{"compound": "RhAl₃", "space_group": "P6₃/mmc, No. 194", "system": "(11-20) surface, slab thickness = 10.6 Å", "method": "r2SCAN+D3(BJ)", "calculated E_gap [eV]": 0.00}
{"compound": "KNa₂Sb", "system": "(110) surface slab, ~8 Å thick, outermost Na replaced by In", "method": "HISS+SOC", "calculated E_gap [eV]": 0.00}